DFT results

We ran DFT-r2SCAN on a freestanding 0.75 nm thick membrane with (100) surface orientation, made of OsAl (Pm-3m, #221) (5 atomic layers thick, Al-terminated top and bottom, current in the [010] direction at 300 K, site-projected within atomic spheres) and found that its layer-resolved ballistic conductance fraction (layer 1 from the top, Al plane) is 3.4 %, its layer-resolved ballistic conductance fraction (layer 2 from the top, Os plane) is 46.0 % and its layer-resolved ballistic conductance fraction (layer 3 from the top, Al plane) is 1.1 %.
We ran DFT-r2SCAN on a freestanding 1.24 nm thick membrane with (111) surface orientation, made of TiSi2 (Fddd, #70) (cell setting a shortest and c longest, 20 layers thick, Si termination top and bottom with the cut 0.28 Å above the next Si layer, ordered adsorbed N at 4.4 nm⁻² on the top side only, 300 K, current flowing along [1-10], decomposed by projecting onto atomic spheres) and found that its layer-resolved ballistic conductance fraction (layer 18 from the top, Si plane) is 2.2 %, its layer-resolved ballistic conductance fraction (layer 19 from the top, Si plane) is 3.1 % and its layer-resolved ballistic conductance fraction (layer 20 from the top, Si plane) is 2.5 %.
We ran DFT-r2SCAN on a freestanding 2.83 nm thick membrane with (001) surface orientation, made of Os2Al3 (I4/mmm, #139) (20-atomic-layer slab, Al-terminated on both sides, unrelaxed spacing of 1.26 Å to the subsurface Os layer, T = 300 K, transport along [010], projected onto atomic spheres) and found that its layer-resolved ballistic conductance fraction (layer 1 from the top, Al plane) is 0.7 %, its layer-resolved ballistic conductance fraction (layer 2 from the top, Os plane) is 10.9 %, its layer-resolved ballistic conductance fraction (layer 3 from the top, Al plane) is 0.3 %, its layer-resolved ballistic conductance fraction (layer 4 from the top, Os plane) is 9.0 %, its layer-resolved ballistic conductance fraction (layer 5 from the top, Al plane) is 1.1 % and its layer-resolved ballistic conductance fraction (layer 6 from the top, Al plane) is 0.7 %.
We ran DFT-r2SCAN on a freestanding 1.75 nm thick membrane with (001) surface orientation, made of TiSi (Pnma, #62) (film of 28 atomic layers at 300 K, two Si/Ti surface layers, each 1.13 Å from the adjacent Si/Ti layer as cleaved, current flow parallel to [010], from atomic-sphere projection weights) and found that its layer-resolved ballistic conductance fraction (layer 1 from the top, Ti plane) is 9.0 %, its layer-resolved ballistic conductance fraction (layer 2 from the top, Si plane) is 0.4 %, its layer-resolved ballistic conductance fraction (layer 3 from the top, Si plane) is 0.5 %, its layer-resolved ballistic conductance fraction (layer 4 from the top, Ti plane) is 7.7 %, its layer-resolved ballistic conductance fraction (layer 5 from the top, Ti plane) is 6.4 % and its layer-resolved ballistic conductance fraction (layer 6 from the top, Si plane) is 0.5 %.